DFT results

hydroxylated monoclinic HfO2(-111), with 2.3 terminal OH and 2.3 bridging OH per nm², surface Hf atom (bonded to 6 O, and to O of the adsorbate; 1.5 Å below the adsorbate-free surface's top heavy atom; one of 2 alike) beside intact adsorbed acetylacetone (enol), coverage 0.76 per nm² / r2SCAN ΔSCF on r2SCAN+rVV10 geometries (remark: its lab check passed, but had no case like this; its calibration, in a metal, may not carry over; at best metastable, as a reacted form is lower; a bond of the surface opens; less sure for a transition metal in a compound) / Hf 4f7/2 binding energy (referenced to the vacuum level of the adsorbate-free surface, calibrated to one measured line): 21.35 eV